Simulation summary

Calculations on a (001) film of NiCu (about 12 Å thick, with Ru for the outermost Cu) with DFT (r2SCAN) yield an electronic DOS in a window of about ±0.2 eV centered on the Fermi energy of 0.809 states/eV per atom, a spin polarization near E_F of -57.74 % and a largest single-site spin moment (m_max) of 1.965 Bohr magnetons.
With hybrid DFT (HSE06), we obtain for a (010)-oriented surface of As2 W1 (No. 36) (11.7 Å slab) an electronic DOS in a window of about ±0.2 eV centered on the Fermi energy of 0.236 states/eV per atom.